Calculated properties

Ca₂MgIn₂ [No. 127] was studied in r²SCAN, where its average volume per atom equals 29.3 A^3/atom.
Sc₂TaCo₂ [No. 71] was studied in r²SCAN, where its DOS at the Fermi level (SOC included) equals 0.61 per eV per atom and its cohesive energy Ec including the spin-orbit interaction equals 5.08 eV atom⁻¹.